Simulation summary

1. Mg3Zn3SeTe5 (space group P3m1): hybrid DFT (HSE06) theoretical smallest direct gap 1.603 eV